## epitaxial Mo strained to the in-plane lattice of Re(0001)
r2SCAN+rVV10 results
lower principal misfit strain (positive if stretched) (against its own bcc (110)): -12.5 %
higher principal misfit strain (positive if stretched) (against its own bcc (110)): 7.2 %
biaxial misfit strain (positive if stretched) (against fcc (111) at the same volume per atom): -1.7 %

## epitaxial Cu strained to the in-plane lattice of Mo(110)
r2SCAN+rVV10 results
lower principal misfit strain (positive if stretched) (against its own fcc (111)): 1.9 %
higher principal misfit strain (positive if stretched) (against its own fcc (111)): 24.8 %
biaxial misfit strain (positive if stretched) (against bcc (110) at the same volume per atom): 11.2 %

## epitaxial W strained to the in-plane lattice of Ti(0001)
r2SCAN+rVV10 results
lower principal misfit strain (positive if stretched) (against its own bcc (110)): -7.4 %
higher principal misfit strain (positive if stretched) (against its own bcc (110)): 13.4 %
biaxial misfit strain (positive if stretched) (against fcc (111) at the same volume per atom): 4.0 %

## pseudomorphic Pt on W(110)
r2SCAN+rVV10 results
lower principal misfit strain (positive if stretched) (against its own fcc (111)): -7.0 %
higher principal misfit strain (positive if stretched) (against its own fcc (111)): 13.9 %
biaxial misfit strain (positive if stretched) (against bcc (110) at the same volume per atom): 1.5 %

## epitaxial Al strained to the in-plane lattice of W(110)
r2SCAN+rVV10 results
lower principal misfit strain (positive if stretched) (against its own fcc (111)): -8.5 %
higher principal misfit strain (positive if stretched) (against its own fcc (111)): 12.1 %
biaxial misfit strain (positive if stretched) (against bcc (110) at the same volume per atom): -0.2 %